First-principles data

the 1.8 nm HfO₂ film on 0.7 nm SiO₂ with a top electrode of HfN and 1 N in the oxygen atomic layer was studied in our DFT code (LDA), where its Vth equals -0.221 V, its log10 of the gate leakage current density equals -1.70 A/cm², its Qch/q equals 14.9 10¹²/cm², its effective work function equals 3.98 eV and its work per unit area to separate the interface into two free surfaces equals 5.99 J/m2.
Within our DFT code (PBE), the WC-gated HfO₂/SiO₂ (2.6 nm/0.7 nm) dielectric stack with 1 Sc on cap-plane sites is found to have a Vth of -0.0998 V, a log10 of the gate leakage current density of -5.48 A/cm², a Qch/q of 11.2 10¹²/cm², an effective work function of 4.12 eV and a work per unit area to separate the interface into two free surfaces of 2.86 J/m2.
Within our DFT code (PBE), TiN on 2.57 nm HfO2 and 0.4 nm SiO2, cap plane with 2 Sc, oxygen plane with 3 vacant, contact plane with 4 vacant is found to have a Vth of 0.610 V, a log10 of the gate leakage current density of -7.58 A/cm², a Qch/q of 1.48 10¹²/cm², an effective work function of 4.81 eV and a work per unit area to separate the interface into two free surfaces of 7.35 J/m2.
Within our DFT code (PBE), TiC/HfO₂ (1.8 nm)/SiO₂ (0.7 nm) with 2 N in the oxygen plane and 4 Hf in the contact plane is found to have a Vth of -0.0647 V, a Qch/q of 12.2 10¹²/cm², an effective work function of 4.14 eV and a work per unit area to separate the interface into two free surfaces of 6.53 J/m2.
the ZrN-gated HfO₂/SiO₂ bilayer (2.3 nm/0.7 nm) containing 2 cap-plane Al and 2 second-plane O atoms plus 3 oxygen-plane and 4 contact-plane vacancies was studied in drift-diffusion with the PBEsol barrier (HSE06 oxide band edges), where its Vth equals 0.333 V and its Qch/q equals 4.99 10¹²/cm².
the NbC/HfO₂ (2.4 nm)/SiO₂ (0.7 nm) stack with 1 Al in the cap plane, 3 vacancies in the oxygen plane and 4 vacancies in the contact plane was studied in our DFT code (PBE), where its Vth equals 0.723 V, its log10 of the gate leakage current density equals -9.81 A/cm², its Qch/q equals 0.162 10¹²/cm², its effective work function equals 4.94 eV and its work per unit area to separate the interface into two free surfaces equals 8.35 J/m2.
Within VASP (PBE), TaC electrode on a HfO₂/SiO₂ gate dielectric (2.5 nm/0.5 nm) with oxygen, contact and second planes containing respectively 3 carbon, 2 tungsten and 1 nitrogen is found to have a Vth of 0.443 V, a log10 of the gate leakage current density of -6.71 A/cm², a Qch/q of 3.89 10¹²/cm² and an effective work function of 4.65 eV.
Within our DFT code (r²SCAN), the NbN electrode on a bilayer of 1.4-nm-thick HfO₂ and 0.8-nm-thick SiO₂, where the oxygen plane contains 3 N, the contact plane 2 Hf and 2 Ti, and the second plane 4 C is found to have a Vth of -0.438 V and an effective work function of 3.77 eV.